Simulation summary

Formula; Case; Method; Remark; Eth (thermochemical, 0 K) [eV]
the gas-phase ion-pair formation e⁻ + Ni(CO) → Ni⁻ + CO⁺ + e⁻; -; ωB97M-V//ωB97X-D3(BJ); "not checked against measurements; unsure, as CCSD(T) disagrees; the double hybrid and the other functionals disagree"; 14.44
dissociative attachment process e + LuF2 → F⁻ + LuF in the gas phase; -; B2GP-PLYP-D3(BJ)//ωB97X-D3(BJ); not checked against measurements; 2.41
the gas-phase dissociative ionization e⁻ + Ga(SiCl3)Cl2 → GaCl2⁺ + SiCl3 + 2 e⁻; -; B2GP-PLYP-D3(BJ)//ωB97X-D3(BJ); not checked against measurements; 10.99
dissociative ionization of gas-phase CCl2Br2 by electron impact to give CCl2Br⁺ + Br + 2e⁻; -; ωB97M-V//ωB97X-D3(BJ); -; 10.11
the gas-phase dissociative ionization e⁻ + TaO(OH)3 → TaO(OH)2⁺ + OH + 2 e⁻; -; PBE0-D3(BJ)//ωB97X-D3(BJ); not checked against measurements; 13.13
gas-phase dissociative ionization e⁻ + SiCl2(SMe) → SiCl(SMe)⁺ + Cl + 2 e⁻; -; PBE0-D3(BJ)//ωB97X-D3(BJ); not checked against measurements; 11.59
the gas-phase dissociative ionization e⁻ + AsCl2(SMe) → AsCl2 + SMe⁺ + 2 e⁻; -; r2SCAN-D4//ωB97X-D3(BJ); not checked against measurements; 11.50
the gas-phase dissociative ionization e⁻ + SeH(SiH3) → Se(SiH3) + H⁺ + 2 e⁻; -; r2SCAN-D4//ωB97X-D3(BJ); not checked against measurements; 16.82
the gas-phase dissociative ionization e⁻ + GaH3(SMe2) → GaH2(SMe2)⁺ + H + 2 e⁻; -; r2SCAN-D4//ωB97X-D3(BJ); not checked against measurements; 9.02
gas-phase dissociative ionization e⁻ + ZnMe(tBu) → Zn(tBu) + CH3⁺ + 2 e⁻; -; ωB97M-V//ωB97X-D3(BJ); not checked against measurements; 12.73
the gas-phase ion-pair formation e⁻ + S(OH)2 → S(OH)⁺ + OH⁻ + e⁻; -; B2GP-PLYP-D3(BJ)//ωB97X-D3(BJ); not checked against measurements; 10.65
gas-phase ion-pair formation e⁻ + MeCp → C5H4⁻ (SMILES [C]1C=CC=C1) + CH3⁺ + e⁻; parent molecule: methylcyclopentadienyl radical; B2GP-PLYP-D3(BJ)//ωB97X-D3(BJ); not checked against measurements; 12.46
F⁺ ejection from gaseous CF3CH=CF2 under electron impact (products: CF3CHCF + F⁺ + 2 e⁻); parent molecule: 1,1,3,3,3-pentafluoropropene; B2GP-PLYP-D3(BJ)//ωB97X-D3(BJ); this method's mean absolute error is over its lab check's limit; 22.78
gas-phase dissociative ionization e⁻ + RhCp(PH3) → RhCp⁺ + PH3 + 2 e⁻; -; r2SCAN-D4//ωB97X-D3(BJ); "not checked against measurements; a ground state's spin is unsure"; 8.29
gas-phase electron-impact dissociative ionization CF3CH2OCF2CHF2 + e⁻ → CHF2⁺ + CF3CH2OCF2 + 2e⁻; parent molecule: 1,1,2,2-tetrafluoroethyl 2,2,2-trifluoroethyl ether; r2SCAN-D4//ωB97X-D3(BJ); -; 12.49
the gas-phase dissociative ionization e⁻ + ZnH(OEt) → ZnH + OEt⁺ (rearranged) + 2 e⁻; -; CCSD(T)//ωB97X-D3(BJ); not checked against measurements; 10.25
gas-phase dissociative ionization e⁻ + SiF3(OtBu) → SiF3⁺ + OtBu + 2 e⁻; -; r2SCAN-D4//ωB97X-D3(BJ); not checked against measurements; 14.44
gas-phase dissociative electron capture by [TaF5(thf)] producing [TaF5]⁻ and neutral tetrahydrofuran; thf: tetrahydrofuran; PBE0-D3(BJ)//ωB97X-D3(BJ); not checked against measurements; 0.10
the gas-phase dissociative electron attachment e⁻ + MnOF → MnF + O⁻; -; CCSD(T)//ωB97X-D3(BJ); not checked against measurements; 2.57
gas-phase ion-pair formation e⁻ + Ga(CH2SiMe3)Cl2 → GaCl2⁻ + CH2SiMe3⁺ (rearranged) + e⁻; -; r2SCAN-D4//ωB97X-D3(BJ); not checked against measurements; 6.68
gas-phase dissociative attachment (e + CH3CHF2 → CH3 + CHF2⁻); parent molecule: 1,1-difluoroethane; ωB97M-V//ωB97X-D3(BJ); not checked against measurements; 3.39
reaction YH2(NH2)(g) + e⁻ → YH(NH2)⁺(g) + H⁻(g) + e⁻; -; B2GP-PLYP-D3(BJ)//ωB97X-D3(BJ); not checked against measurements; 8.23
gas-phase dissociative ionization e⁻ + MoOCl(OEt) → MoO(OEt) + Cl⁺ + 2 e⁻; -; CCSD(T)//ωB97X-D3(BJ); "not checked against measurements; some of this molecule's thresholds have a large triples correction"; 17.19
gas-phase electron-impact dissociative ionization Ru(PF3)2 + e⁻ → PF3⁺ + Ru(PF3) + 2e⁻; -; ωB97M-V//ωB97X-D3(BJ); "not checked against measurements; a ground state's spin is unsure"; 12.92
electron-induced loss of a singly charged fluorine cation from gas-phase FeF3 leaving neutral FeF2 and 2 free electrons; -; CCSD(T)//ωB97X-D3(BJ); not checked against measurements; 21.06
dissociative attachment process e + TaCl2I → I⁻ + TaCl2 in the gas phase; -; B2GP-PLYP-D3(BJ)//ωB97X-D3(BJ); "not checked against measurements; a ground state's spin is unsure"; 0.52
gas-phase dissociative ionization e⁻ + WOCl4(NCMe) → WOCl3(NCMe)⁺ + Cl + 2 e⁻; NCMe: acetonitrile; B2GP-PLYP-D3(BJ)//ωB97X-D3(BJ); not checked against measurements; 10.01
gas-phase dissociative electron attachment e⁻ + ReO2(OMe) → ReO2 + OCH3⁻; -; r2SCAN-D4//ωB97X-D3(BJ); not checked against measurements; 3.32
fragmentation of a free BiH molecule into atomic bismuth and the H⁻ anion upon electron capture; -; PBE0-D3(BJ)//ωB97X-D3(BJ); not checked against measurements; 1.60
reaction InH2(OH2)(g) + e⁻ → InH(OH2)⁻(g, weakly bound fragment complex) + H(g); -; ωB97M-V//ωB97X-D3(BJ); not checked against measurements; 1.14
dissociative ionization of gas-phase BF2(OH) by electron impact to give BF(OH)⁺ + F + 2e⁻; -; CCSD(T)//ωB97X-D3(BJ); not checked against measurements; 14.89
gas-phase dissociative electron attachment e⁻ + SnMe2 → SnMe + CH3⁻; -; ωB97M-V//ωB97X-D3(BJ); not checked against measurements; 2.31